Computed values

strontium zirconate (SrZrO3) [Pnma, orthorhombic], -1% equibiaxial strain in (001); GGA-PBEsol; energy relative to the unstrained cell: 2.393 meV/atom; mean in-plane stress, positive in tension: -2.817 GPa